Within PBE0-D3(BJ)/SMD//B3LYP-D4 with no outer waters, the aqueous conversion of [Cu(NH2OH)2(H2O)4]²⁺ (octahedral, doublet, ligand bound by 1 O on N and 1 amine N, protonated at O on N and amine N) to [Cu(NH2OH)2(H2O)4]²⁺ (octahedral, doublet, ligand bound by 2 amine N, protonated at O on N ×2) (ligand, in any protonation state: hydroxylamine) (remark: not checked against measurements) is found to have a ΔG⦵ at 25 °C of 1.9 kJ/mol.

the aqueous conversion of [Co(H2O)6]²⁺ (octahedral, quartet) to [Co(H2O)5]²⁺ (trigonal bipyramidal, quartet) (equation balanced using liquid H2O) was studied in LC-ωPBE-D3(BJ)/SMD//B3LYP-D4 with no outer waters (remark: not checked against measurements), where its ΔG⦵ at 25 °C equals 21.7 kJ/mol.

Within r²SCAN-D4/SMD//B3LYP-D4 with no outer waters, the aqueous conversion of [Au(C2H3N3)(OH)] (linear, singlet, ligand bound by 1 ring N, protonated at ring N) to [Au(C2H2N3)(H2O)] (linear, singlet, ligand bound by 1 ring N) (balanced by liquid water; ligand, in any protonation state: 1,2,4-triazole) (remark: not checked against measurements) is found to have a ΔG⦵ at 25 °C of 12.2 kJ/mol.

Within PBE0-D3(BJ)/SMD//B3LYP-D4 with no outer waters, the aqueous conversion of [Cd(C6H5N3)(H2O)5]²⁺ (octahedral, singlet, ligand bound by 1 ring N, protonated at ring N) to [Cd(C6H5N3)(H2O)6]²⁺ (pentagonal bipyramidal, singlet, ligand bound by 1 ring N, protonated at ring N) (balanced by liquid water; ligand, in any protonation state: benzotriazole) (remark: not checked against measurements) is found to have a ΔG⦵ at 25 °C of 18.7 kJ/mol.

Within ωB97M-V/SMD//B3LYP-D4 with no outer waters, the aqueous conversion of [Ta(C6H5O)(OH)4(H2O)] (octahedral, singlet, ligand bound by 1 phenolic O) to [Ta(C6H5O)(OH)4] (trigonal bipyramidal, singlet, ligand bound by 1 phenolic O) (balanced by liquid water; ligand, in any protonation state: phenolate) (remark: not checked against measurements) is found to have a ΔG⦵ at 25 °C of 19.0 kJ/mol.

Within ωB97M-V/SMD//B3LYP-D4 with no outer waters, the aqueous conversion of [Fe(C2H4NO2)(H2O)4]²⁺ (octahedral, sextet, ligand bound by 1 O on N and 1 carbonyl O, protonated at amide N) to [Fe(C2H5NO2)(OH)(H2O)4]²⁺ (octahedral, sextet, ligand bound by 1 carbonyl O, protonated at O on N and amide N) (balanced by liquid water; ligand, in any protonation state: acetohydroxamate) (remark: not checked against measurements) is found to have a ΔG⦵ at 25 °C of 35.1 kJ/mol.

the aqueous conversion of [In(C2H5O7P2)(OH)(H2O)3]⁻ (octahedral, singlet, ligand bound by 2 phosphoryl O, protonated at alcohol O and phosphoryl O) to [In(C2H5O7P2)(OH)(H2O)2]⁻ (octahedral, singlet, ligand bound by 3 phosphoryl O, protonated at alcohol O and phosphoryl O) (balanced by liquid water; ligand, in any protonation state: 1-hydroxyethane-1,1-diphosphonate) was studied in r²SCAN-D4/SMD//B3LYP-D4 with no outer waters (remark: not checked against measurements), where its ΔG⦵ at 25 °C equals 25.8 kJ/mol.

the aqueous conversion of [Ru(C2H5O7P2)(OH)(H2O)3]⁻ (octahedral, doublet, ligand bound by 2 phosphoryl O, protonated at alcohol O and phosphoryl O) to [Ru(C2H6O7P2)(OH)2(H2O)2]⁻ (octahedral, doublet, ligand bound by 2 phosphoryl O, protonated at alcohol O and phosphoryl O ×2) (balanced by liquid water; ligand, in any protonation state: 1-hydroxyethane-1,1-diphosphonate) was studied in ωB97M-V/SMD//B3LYP-D4 with 12 explicit outer waters and a learned potential's vibrations (remark: not checked against measurements; unsure by about 10 kJ/mol), where its ΔG⦵ at 25 °C equals 6.0 kJ/mol.

Within ωB97M-V/SMD//B3LYP-D4 with 12 explicit outer waters and a learned potential's vibrations, the aqueous conversion of [Pb(SO4)(H2O)3] (pyramidal, with the ion at the apex, singlet, ligand bound by 1 sulfuryl O) to [Pb(SO4)(H2O)4] (square pyramidal, singlet, ligand bound by 1 sulfuryl O) (balanced by liquid water; ligand, in any protonation state: sulfate) (remark: not checked against measurements; unsure by about 10 kJ/mol) is found to have a ΔG⦵ at 25 °C of 0.0 kJ/mol.

the aqueous conversion of [Hg(SO4)(H2O)5] (octahedral, singlet, ligand bound by 1 sulfuryl O) to [Hg(SO4)(H2O)3] (seesaw, singlet, ligand bound by 1 sulfuryl O) (balanced by liquid water; ligand, in any protonation state: sulfate) was studied in ωB97M-V/SMD//B3LYP-D4 with no outer waters (remark: not checked against measurements), where its ΔG⦵ at 25 °C equals 9.5 kJ/mol.

the aqueous conversion of [Zr(C2O4)(H2O)6]²⁺ (dodecahedral, singlet, ligand bound by 2 carboxyl O) to [Zr(C2O4)(H2O)5]²⁺ (capped trigonal prismatic, singlet, ligand bound by 2 carboxyl O) (balanced by liquid water; ligand, in any protonation state: oxalate) was studied in LC-ωPBE-D3(BJ)/SMD//B3LYP-D4 with no outer waters (remark: not checked against measurements), where its ΔG⦵ at 25 °C equals 7.7 kJ/mol.

the aqueous conversion of [Y(C3H2O4)(H2O)5]⁺ (capped trigonal prismatic, singlet, ligand bound by 2 carboxyl O) to [Y(C3H2O4)(H2O)8]⁺ (tricapped trigonal prismatic, singlet, ligand bound by 1 carboxyl O) (balanced by liquid water; ligand, in any protonation state: malonate) was studied in LC-ωPBE-D3(BJ)/SMD//B3LYP-D4 with no outer waters (remark: not checked against measurements), where its ΔG⦵ at 25 °C equals 46.9 kJ/mol.

the aqueous conversion of [Cu(C3H6NO2)(H2O)] (distorted T-shaped, singlet, ligand bound by 1 amine N and 1 carboxyl O) to [Cu(C3H6NO2)(H2O)2] (T-shaped, singlet, ligand bound by 1 amine N) (balanced by liquid water; ligand, in any protonation state: L-alaninate) was studied in r²SCAN-D4/SMD//B3LYP-D4 with no outer waters (remark: not checked against measurements), where its ΔG⦵ at 25 °C equals 13.3 kJ/mol.

Within ωB97M-V/SMD//B3LYP-D4 with no outer waters, the aqueous conversion of [Sc(H2PO4)(H2O)5]²⁺ (octahedral, singlet, ligand bound by 1 phosphoryl O, protonated at phosphoryl O ×2) to [Sc(H2PO4)(H2O)7]²⁺ (dodecahedral, singlet, ligand bound by 1 phosphoryl O, protonated at phosphoryl O ×2) (balanced by liquid water; ligand, in any protonation state: phosphate) (remark: not checked against measurements) is found to have a ΔG⦵ at 25 °C of 20.4 kJ/mol.

Within ωB97M-V/SMD//B3LYP-D4 with no outer waters, the aqueous conversion of [Cu(C3H4N2)(H2O)2]⁺ (distorted T-shaped, singlet, ligand bound by 1 ring N, protonated at ring N) to [Cu(C3H4N2)(H2O)3]⁺ (tetrahedral, singlet, ligand bound by 1 ring N, protonated at ring N) (balanced by liquid water; ligand, in any protonation state: imidazole) (remark: not checked against measurements) is found to have a ΔG⦵ at 25 °C of 9.8 kJ/mol.

Within PBE0-D3(BJ)/SMD//B3LYP-D4 with no outer waters, the aqueous conversion of [In(NO3)(H2O)5]²⁺ (octahedral, singlet, ligand bound by 1 O) to [In(NO3)(H2O)5]²⁺ (pentagonal bipyramidal, singlet, ligand bound by 2 O) (ligand, in any protonation state: nitrate) (remark: not checked against measurements) is found to have a ΔG⦵ at 25 °C of 0.4 kJ/mol.

the aqueous conversion of [TaO(C3H7NO2)(OH)3(H2O)] (distorted octahedral, singlet, ligand bound by 1 carboxyl O, protonated at amine N) to [TaO(C3H6NO2)(OH)2(H2O)] (octahedral, singlet, ligand bound by 1 amine N and 1 carboxyl O) (balanced by liquid water; ligand, in any protonation state: L-alaninate) was studied in PBE0-D3(BJ)/SMD//B3LYP-D4 with no outer waters (remark: not checked against measurements), where its ΔG⦵ at 25 °C equals -15.5 kJ/mol.

Within PBE0-D3(BJ)/SMD//B3LYP-D4 with no outer waters, the aqueous conversion of [Co(CH2N5)2(H2O)4] (octahedral, quartet, ligand bound by 2 ring N) to [Co(CH2N5)2(H2O)3] (trigonal bipyramidal, quartet, ligand bound by 2 ring N) (balanced by liquid water; ligand, in any protonation state: 5-aminotetrazolate) (remark: not checked against measurements) is found to have a ΔG⦵ at 25 °C of 8.2 kJ/mol.

the aqueous conversion of [Ga(C2H3O2)(OH)(H2O)4]⁺ (octahedral, singlet, ligand bound by 1 carboxyl O) to [Ga(C2H3O2)(OH)(H2O)3]⁺ (octahedral, singlet, ligand bound by 2 carboxyl O) (balanced by liquid water; ligand, in any protonation state: acetate) was studied in ωB97M-V/SMD//B3LYP-D4 with no outer waters (remark: not checked against measurements), where its ΔG⦵ at 25 °C equals -1.2 kJ/mol.

the aqueous conversion of [CuI(H2O)3] (tetrahedral, singlet) to [CuI(H2O)2] (trigonal planar, singlet) (equation balanced using liquid H2O) was studied in ωB97M-V/SMD//B3LYP-D4 with 12 explicit outer waters and a learned potential's vibrations (remark: not checked against measurements; unsure by about 10 kJ/mol), where its ΔG⦵ at 25 °C equals 7.0 kJ/mol.

the aqueous conversion of [Ag(H2O)5]⁺ (trigonal bipyramidal, singlet) to [Ag(H2O)2]⁺ (linear, singlet) (equation balanced using liquid H2O) was studied in LC-ωPBE-D3(BJ)/SMD//B3LYP-D4 with no outer waters (remark: not checked against measurements; a structure keeps a stray imaginary mode), where its ΔG⦵ at 25 °C equals -12.3 kJ/mol.

the aqueous conversion of [Ta(C5H7O2)(OH)4] (octahedral, singlet, ligand bound by 2 carbonyl O) to [Ta(C5H7O2)(OH)4(H2O)] (pentagonal bipyramidal, singlet, ligand bound by 2 carbonyl O) (balanced by liquid water; ligand, in any protonation state: acetylacetonate) was studied in r²SCAN-D4/SMD//B3LYP-D4 with no outer waters (remark: not checked against measurements), where its ΔG⦵ at 25 °C equals 33.2 kJ/mol.

Within ωB97M-V/SMD//B3LYP-D4 with 12 explicit outer waters and a learned potential's vibrations, the aqueous conversion of [Ce(C2O4)(OH)(H2O)4] (pentagonal bipyramidal, doublet, ligand bound by 2 carboxyl O) to [Ce(C2O4)(OH)(H2O)5] (dodecahedral, doublet, ligand bound by 2 carboxyl O) (balanced by liquid water; ligand, in any protonation state: oxalate) (remark: not checked against measurements; unsure by about 10 kJ/mol) is found to have a ΔG⦵ at 25 °C of 7.0 kJ/mol.

Within r²SCAN-D4/SMD//B3LYP-D4 with no outer waters, the aqueous conversion of [MoF4(H2O)2] (octahedral, triplet) to [MoF4(H2O)2] (octahedral, singlet) (remark: not checked against measurements; a structure keeps a stray imaginary mode) is found to have a ΔG⦵ at 25 °C of 96.0 kJ/mol.

the aqueous conversion of [LaCl2(H2O)7]⁺ (capped square antiprismatic, singlet) to [LaCl2(H2O)6]⁺ (dodecahedral, singlet) (balanced by liquid water) was studied in LC-ωPBE-D3(BJ)/SMD//B3LYP-D4 with no outer waters (remark: not checked against measurements), where its ΔG⦵ at 25 °C equals -5.6 kJ/mol.

Within r²SCAN-D4/SMD//B3LYP-D4 with no outer waters, the aqueous conversion of [Ta(C2H6O7P2)(OH)3(H2O)] (octahedral, singlet, ligand bound by 2 phosphoryl O, protonated at alcohol O and phosphoryl O ×2) to [Ta(C2H6O7P2)(OH)3(H2O)2] (octahedral, singlet, ligand bound by 1 phosphoryl O, protonated at alcohol O and phosphoryl O ×2) (balanced by liquid water; ligand, in any protonation state: 1-hydroxyethane-1,1-diphosphonate) (remark: not checked against measurements) is found to have a ΔG⦵ at 25 °C of 18.3 kJ/mol.

the aqueous conversion of [Ti(NO2)(OH)3(H2O)] (octahedral, singlet, ligand bound by 2 O) to [Ti(NO2)(OH)3(H2O)2] (octahedral, singlet, ligand bound by 1 O) (balanced by liquid water; ligand, in any protonation state: nitrite) was studied in ωB97M-V/SMD//B3LYP-D4 with 12 explicit outer waters and a learned potential's vibrations (remark: not checked against measurements; unsure by about 10 kJ/mol), where its ΔG⦵ at 25 °C equals 9.0 kJ/mol.

Within LC-ωPBE-D3(BJ)/SMD//B3LYP-D4 with no outer waters, the aqueous conversion of [Zn(SO3)(H2O)5] (octahedral, singlet, ligand bound by 1 O) to [Zn(SO3)(H2O)4] (octahedral, singlet, ligand bound by 2 O) (balanced by liquid water; ligand, in any protonation state: sulfite) (remark: not checked against measurements) is found to have a ΔG⦵ at 25 °C of -2.4 kJ/mol.

Within LC-ωPBE-D3(BJ)/SMD//B3LYP-D4 with no outer waters, the aqueous conversion of [NbO(C2H3O2)(OH)3(H2O)]⁻ (distorted octahedral, singlet, ligand bound by 1 carboxyl O) to [NbO(C2H3O2)(OH)3]⁻ (octahedral, singlet, ligand bound by 2 carboxyl O) (balanced by liquid water; ligand, in any protonation state: acetate) (remark: not checked against measurements) is found to have a ΔG⦵ at 25 °C of -6.3 kJ/mol.

Within PBE0-D3(BJ)/SMD//B3LYP-D4 with no outer waters, the aqueous conversion of [Ru(SO4)(H2O)5]⁺ (octahedral, doublet, ligand bound by 1 sulfuryl O) to [Ru(HSO4)(OH)(H2O)4]⁺ (octahedral, doublet, ligand bound by 1 sulfuryl O, protonated at sulfuryl O) (balanced by liquid water; ligand, in any protonation state: sulfate) (remark: not checked against measurements) is found to have a ΔG⦵ at 25 °C of 8.4 kJ/mol.